formula; symmetry; theory; remark; V/N [Å³/atom]
barium iron niobate; Pmm2, #25; TPSS; not the ground state; 13.6